Calculated properties

Q: What does DFT (r2SCAN) give for MnP-type WP (Pnma)?
A: The magnetic moment is 0.0 Bohr magnetons per atom.

Q: What does rev-vdW-DF2 give for TbAgSe₂ (I4₁md) (remark: 4f moments left out)?
A: The magnetic moment is 0.0 Bohr magnetons per atom.